Computed values

shorted metal-ferroelectric-metal structure of Pca2_1 ZrO2(111) with Ru(0001) as top and bottom electrodes, 6 cation planes thick, hcp Ru strained to fit the film, abrupt single-domain model, polarization counted from cubic fluorite, with 1 O removed for each outermost cation at its top interface, polarized toward the top interface
functional: PBEsol on r2SCAN+rVV10 geometries
remark: not checked against measurements
top-interface n-type SBH change from its stoichiometric value: -0.57 eV